Task: estimate the HSE06 result for a H-on-O substitution (HO) (site 1 of 4) in monoclinic dibarium titanate (1 out of 16).
Answer: calculated widest gap near the Fermi level 3.481 eV, calculated gap between filled and empty levels 2.027 eV, net spin moment of the cell 1 μB and largest spin moment on one atom 0.461 μB

Q: What does HSE06 give for a Na-on-Ge substitution (Na_Ge) in A15 V₃Ge (1 out of 8)?
A: The substitution energy is 6.4 eV.

Task: estimate the r2SCAN result for Ba2Au6ZnGa (R-3m).
Answer: formation energy -0.6 eV/atom

Q: What does PBEsol+DMFT give for Mn substituting for Zn in ZnSiO3 (Ibam) (1 in 8)?
A: The largest lasting moment of a d shell in the paramagnet is 4.839 μB and the largest instantaneous moment of a d shell is 4.855 μB.

Q: What does r2SCAN+SOC give for Ta5Cu4Ge4 (I4/m) (remark: doubtful: it includes the strain energy of another functional's geometry)?
A: The formation energy is -0.3 eV/atom.

Task: estimate the SevenNet-l3i5+D3(BJ) (machine-learned potential) result for monoclinic Zn₅MgSSe₅ (Pm).
Answer: shear modulus (Hill average) 20.20 GPa, Young's modulus (Hill average) 54.87 GPa, Poisson's ratio (Hill average) 0.358, longitudinal speed of sound in a polycrystal 4.388 km/s, transverse speed of sound in a polycrystal 2.062 km/s and elastic Debye temperature 244.1 K

Q: What does HSE06 give for the (010) surface of Co2AgCu2Al5 (Cm) (6.0 Å film)?
A: The calculated band gap is 0.0 eV.

Task: estimate the r2SCAN result for a neutral S vacancy in a sheet of MnS2 (36-atom cell, Mn-rich).
Answer: formation energy 0.2 eV

Q: What does r2SCAN give for L12 uranium trialuminide (remark: not the ground state)?
A: The density of states within about 0.2 eV of the Fermi level is 0.660 states/eV per atom, the spin polarisation near the Fermi level is 41.59 % and the largest spin moment on one atom is 2.344 μB.

Q: What does MS-PBEl give for Nb6CuAs2 (P-62m)?
A: The formation energy is -0.3 eV/atom.

Task: estimate the PBEsol result for tetragonal SnMgP (P4/nmm).
Answer: volume 26 Å³/atom

Task: estimate the r2SCAN result for Pd5PtCu4 (P2/m).
Answer: density of states within about 0.4 eV of the Fermi level 0.814 states/eV per atom

Task: estimate the r2SCAN result for the (112̄0) face of rhombohedral MnSrF₆ (R3̄m) (d_slab = 7.1 Å).
Answer: magnetic moment 0.4 μB/atom

Task: estimate the PBEsol result for a Li-on-Al substitution (LiAl) in chalcopyrite silver aluminium diselenide (1 out of 8) (remark: doubtful).
Answer: substitution energy 1.5 eV

Q: What does WC give for triclinic PdIrCa₃Sr₂ (P1̄)?
A: The density of states within about 0.4 eV of the Fermi level is 0.487 states/eV per atom.

Task: estimate the PBEsol result for the (0 0 1) face of orthorhombic SnNb (Cmcm) (d_slab = 11.1 Å).
Answer: surface energy 2.1 J/m2